Simulation summary

Q: What does HISS+SOC give for a sheet of ScSbSeTe2 (space group C2/m) (2 layers)?
A: The calculated band gap is 1.63 eV.

Task: estimate the MACE-MPA-0 (machine-learned potential) result for Cu substituting for Si in orthorhombic SiS2 (space group Ibam) (1 in 12) (remark: doubtful: it includes the strain energy of another functional's geometry).
Answer: substitution energy 3.65 eV